Simulation summary

ErMgPd (P-62m, No. 189) by DFT-r2SCAN -> plasma frequency 3.38 eV, Fermi velocity v$_F$ (rms) 3.47 ×10⁵ m/s, resistivity–mean free path product (ρλ) 17.4 ×10⁻¹⁶ Ω m², minimum unscreened plasma frequency 2.75 eV, ω$_p$,max 4.38 eV, resistivity × MFP along the best axis 10.2 ×10⁻¹⁶ Ω m²
Fe$_3$Ni$_7$ (C2/m, No. 12) by DFT-r2SCAN -> plasma frequency 6.08 eV, Fermi velocity v$_F$ (rms) 5.26 ×10⁵ m/s, resistivity–mean free path product (ρλ) 10.1 ×10⁻¹⁶ Ω m², minimum unscreened plasma frequency 5.90 eV, ω$_p$,max 6.28 eV, resistivity × MFP along the best axis 8.93 ×10⁻¹⁶ Ω m²
ScZr2NiIr2Al3 (Amm2) by DFT-r2SCAN -> plasma frequency 3.99 eV, Fermi velocity v$_F$ (rms) 4.20 ×10⁵ m/s, resistivity–mean free path product (ρλ) 14.7 ×10⁻¹⁶ Ω m², minimum unscreened plasma frequency 2.42 eV, ω$_p$,max 5.88 eV, resistivity × MFP along the best axis 7.52 ×10⁻¹⁶ Ω m²
MgCu2Al5 (Immm) by DFT-r2SCAN -> plasma frequency 6.56 eV, Fermi velocity v$_F$ (rms) 10.1 ×10⁵ m/s, resistivity–mean free path product (ρλ) 12.3 ×10⁻¹⁶ Ω m², minimum unscreened plasma frequency 5.80 eV, ω$_p$,max 7.33 eV, resistivity × MFP along the best axis 9.95 ×10⁻¹⁶ Ω m²